1. orthorhombic Sc5Zr5Ge6 [Amm2, No. 38]: DFT (r2SCAN) Bader partial charge averaged over Sc sites 1.40 e, Bader partial charge averaged over Zr sites 1.08 e, Bader partial charge averaged over Ge sites -2.07 e